Calculated properties

When the (110) Cu4Ni5Co surface (space group P4/mmm) (5.2 Å film) is calculated with DFT-HSE06 (remark: doubtful: the cells may be in different spin or electronic states, so their differences needn't come from the stated change), the work function is 4.30 eV.

We ran DFT-r2SCAN on Cd_Ag in Ag2Mg13 (space group P-1) (1 in 6) (remark: doubtful: the k-mesh, or the interpolation on it, may be too coarse) and found that its lattice constant a is 5.704 Å, its lattice constant b is 7.604 Å and its lattice constant c is 8.394 Å.

When the (0001) GaZn2Rh surface (space group P6_3/mmc) (15.8 Å film) is calculated with PET-OMat-S (machine-learned potential), the surface energy is 0.94 J/m2.

We ran DFT-r2SCAN on the (100) Ga2Zn2Y surface (space group I4/mmm) (12.1 Å film) (remark: doubtful: the cells may differ in a second way, such as a distortion that only some of them made, so their differences needn't come from the stated change) and found that its surface energy is 1.11 J/m2.

We ran DFT-PBEsol on CrCoGe (space group P63/mmc) and found that its density of states within about 0.4 eV of the Fermi level is 1.056 states/eV per atom, its spin polarisation near the Fermi level is 26.85 % and its largest spin moment on one atom is 1.644 μB.

When AuPtCa2 (space group P4/mmm) is calculated with DFT-HSE06 (remark: doubtful: it includes the strain energy of another functional's geometry), the formation energy is -0.82 eV/atom.

We ran PBEsol+SOC on a neutral C interstitial in SnSi6C7 (space group R3) (28-atom cell) and found that its net spin moment of the cell is 2 μB, its largest spin moment on one atom is 0.348 μB and its largest orbital moment on one atom, in size is 0.000 μB.

When α-quartz SiO2 is calculated with DFT-HSE06, the lattice constant a is 4.980 Å and the lattice constant c is 5.466 Å. When SiO2 (P3221) is measured, a = 4.914, c = 5.405 Å (α-quartz).

We ran r2SCAN+D3(BJ) on Cl_Se (site 2 of 3) in Pt2ZrS3Se3 (space group P3m1) (1 in 12) and found that its substitution energy is 0.62 eV.

When Co2Ni (space group I41/amd) is calculated with MEAM (force field), the lowest optical phonon at the zone centre (negative if imaginary) is 103.6 cm⁻¹.

When the (11-20) ZrHf3C2N2 surface (space group R3m) (4.8 Å film) is calculated with r2SCAN+SOC, the density of states within about 0.2 eV of the Fermi level is 0.315 states/eV per atom.

When a neutral Sn-on-Ti antisite in Ti6PdSn (space group Pm-3) (32-atom cell, from the pure elements) is calculated with DFT-PBEsol, the formation energy is 0.11 eV.